Computed values

formula & space group & functional & result \\
\hline
CaMg2Ga2 & C2/m & r2SCAN & Ga 4s electron count per atom (filled states) 1.3; E$_F$-referenced center of mass of the occupied Ga 4s partial DOS -6.52 eV; Ga 4p electron count per atom (filled states) 3.2; E$_F$-referenced center of mass of the occupied Ga 4p partial DOS -2.47 eV \\
monoclinic cesium barium neptunium oxide (Cs$_2$Ba$_2$NpO$_6$) & C2/m, no. 12 & r2SCAN & neptunium site moment 1.04 μ_B \\